1. [VO2(C2H4NO2)(OH)]- in aqueous media, distorted trigonal bipyramidal, singlet, ligand bound by 1 amine N and 1 carboxyl O; ligand, in any protonation state: glycinate: B3LYP-D4/C-PCM with no outer waters vanadium–carboxyl oxygen bond length 2.042 Å, V-N(amino) bond length 2.183 Å, V–O_oxo distance 1.630 Å, V–OH bond length 1.870 Å